Computed values

Formula & Space group & Case & Method & Remark & Result \\
\hline
bct elemental tin & I4/mmm, No. 139 & - & SCAN & - & mean density of states in a window of roughly ±0.2 eV centred on E$_F$ 0.513 states/eV per atom; Fermi velocity averaged over the Fermi surface 15.74 10⁵ m/s \\
CuSbS2 & Pnma & - & PBEsol & - & m$_h$* (harmonic average over directions) 2.367 m_0 \\
SnSi$_5$C$_6$ & P3m1, No. 156 & at 4.5 GPa & PBEsol & - & V/N 11.0 Å³ per atom \\
AuIn & P4/mmm & +1% uniaxial strain along [001] & MACE-MPA-0 (machine-learned potential) & without LO-TO splitting & highest Γ-point phonon frequency 83 cm⁻¹ \\
Mg$_3$CdZn$_2$O$_6$ & Cm, No. 8 & -1% biaxial strain in the (001) plane & PBE0@PBE & - & computed minimum vertical band gap 3.649 eV \\
Ge$_3$Si$_5$ & Amm2, No. 38 & - & MACE-MPA-0 (machine-learned potential) & - & V/N 21.4 Å³ per atom \\
TiMo2N3 & P-3m1 & - & RPBE & - & computed VBM–CBM gap 0.00 eV \\
Sr$_3$Zr$_2$SnO$_9$ & P4/mmm, No. 123 & - & rigid-ion Morse (force field) & - & Hill-averaged shear modulus G$_H$ 98.62 GPa; Young's modulus (Voigt–Reuss–Hill average) 248.6 GPa; C$_{11}$ 367.2 GPa; C$_{12}$ 76.13 GPa; C$_{13}$ 77.44 GPa; C$_{33}$ 358.1 GPa \\